{"formula": "amorphous SiO₂ surface with 4.1 OH groups per nm²", "case": "band of the scissor of CH2 bonded to C and N (mixed with the antisymmetric deformation of CH3 bonded to N; the higher in wavenumber of 2 such; one mode per cell) at the reacting site before the step O-H* + O-Hf(NEtMe)3* → (O)2Hf(NEtMe)2* + HNEtMe (earlier: Hf(NEtMe)4 binds at O-H and loses NEtMe as HNEtMe), cell area 1.5 nm²", "xc": "DFT (PBEsol)", "remark": "not checked against measurements; one small patch, and a learned potential made the glass; rough, from few k-points", "infrared intensity (per cell, summed over both in-plane directions) [km/mol]": 4.4}
{"formula": "otherwise H-covered Si(001)-2×1", "case": "band of the antisymmetric Si-H stretch of SiH3 bonded to Ge (2 modes per cell) at the reacting site after the step SiH3CH3(g) → SiH3* + CH3* (at neighbouring atoms of two dimers in one row (bare Ge and bare Ge)), 2.4 nm² cell", "xc": "DFT (PBEsol)", "remark": "not checked against measurements; the product may have lower forms; rough, from few k-points", "infrared intensity (per cell, summed over both in-plane directions) [km/mol]": 190}